DFT (PBEsol) gives tetragonal Al4 Co1 Ni1 Ru2 (P4mm) a single-crystal elastic constant C33 of 337.7 GPa, a single-crystal elastic constant C44 of 125.5 GPa, a Poisson's ratio (Hill) of 0.266, a longitudinal wave speed c$_{L}$ in a polycrystal of 6.937 km s⁻¹, a transverse sound velocity v$_{t}$ of the polycrystalline aggregate of 3.916 km s⁻¹ and a θ$_{D}$ from the mean sound velocity of 560.3 K.
BEEF-vdW predicts that monoclinic cobalt digermanide (CoGe$_{2}$) (C2/m) ((001)-plane biaxial strain: +2%) has an electronic density of states near the Fermi level (within about 0.2 eV) of 0.541 states/eV per atom.
DFT (r2SCAN) gives Pd2CuSn (Pmmn) a D$_{calc}$ of 10.65 g/cc, a ⟨d$_{NN}$⟩ of 2.731 Å, a lattice constant a of 4.578 Å, a lattice parameter b of 5.749 Å, a c lattice constant of 4.682 Å and a shortest interatomic distance involving Pd of 2.728 Å. Experiment gives Pd2CuSn (cabriite, Pmmm) a density of 10.73 g/cm³ (X-ray density).
DFT (r2SCAN) gives rhombohedral Co1 Ge1 Sr2 (R3m) (keeping the Sr$_{2}$IrGe lattice) (remark: doubtful) a mean Fermi velocity ⟨v$_{F}$⟩ of 2.875 10⁵ m/s.
DFT (r2SCAN) gives orthorhombic C1 Ge5 (Fmmm) a V/N of 20.3 A^3/atom.
DFT (r2SCAN) gives Ag4MoTe4 (I-42m) a V/N of 29.8 A^3/atom.
SCAN+rVV10 gives tetragonal Al1 Ba1 O4 Y1 (I4mm) a V/N of 13.1 A^3/atom.
DFT (r2SCAN) predicts that tetragonal Co3 Pd2 (P4/mmm) has a bulk modulus B$_{0}$ of 196 GPa.